* As4CaCdMn8 in P2/m, #10: HSE12 N(E) within ~0.4 eV of E_F 0.226 states/eV per atom, spin polarization around the Fermi energy -18.52 %, max. atomic spin moment m_s 4.240 μB
* Hf5Se2Te6 in C2/m, #12: DFT (r2SCAN) N(E) within ~0.4 eV of E_F 0.427 states/eV per atom
* BaCa2Ag3O6 in C2/m, on the lattice of BaSr2Ag3O6: rSCAN N(E) within ~0.4 eV of E_F 0.164 states/eV per atom
* Au12SbSn3 in Fmm2, #42: TM N(E) within ~0.4 eV of E_F 0.276 states/eV per atom
* C3Ge5Si7Zr in R3m, #160: r2SCAN+SOC N(E) within ~0.4 eV of E_F 0.145 states/eV per atom
* FeMnSn in Pnma, #62, (001) in-plane biaxial strain of -3.6%, no out-of-plane cell relaxation: hybrid DFT (HSE06) N(E) within ~0.4 eV of E_F 0.350 states/eV per atom, spin polarization around the Fermi energy -25.86 %, max. atomic spin moment m_s 3.654 μB
* CrMoP2 in P-6m2, #187, P-6m2-ordered, unlike-pair fraction 12%: rev-vdW-DF2 N(E) within ~0.4 eV of E_F 0.556 states/eV per atom
* Li3MgPt4Zn4 in Cm, #8: hybrid DFT (HSE06) N(E) within ~0.4 eV of E_F 0.204 states/eV per atom
* BeCu2PbTe4 in P1, #1: DFT (PBEsol) N(E) within ~0.4 eV of E_F 0.377 states/eV per atom, energy difference ΔE with respect to the I-4 ordered configuration 0.338 meV atom⁻¹
* Y4ZnPdAu2Al8 in Cm, +3% uniaxial strain along [001]: DFT (r2SCAN) N(E) within ~0.4 eV of E_F 0.346 states/eV per atom, E_strained − E_unstrained 7.876 meV atom⁻¹, axial stress under uniaxial loading (tensile positive) 4.312 GPa
* bismuth dioxide in P42/mnm, #136, TiO2 (rutile) type input geometry: optB88-vdW N(E) within ~0.4 eV of E_F 0.386 states/eV per atom
* Sc3GeN2 in P63/mmc, at 6 GPa: DFT (LDA) N(E) within ~0.4 eV of E_F 0.202 states/eV per atom
* Sc4BiSe3 in Fmmm: hybrid DFT (HSE06) N(E) within ~0.4 eV of E_F 0.448 states/eV per atom
* Nb2AsP in Cm: LAK N(E) within ~0.4 eV of E_F 0.233 states/eV per atom
* AlN2Nb3 in P63/mmc, #194: DFT (PBEsol) N(E) within ~0.4 eV of E_F 0.555 states/eV per atom
* As2Sc3Se in C2/m, #12, C2/m-ordered: DFT (LDA) N(E) within ~0.4 eV of E_F 0.359 states/eV per atom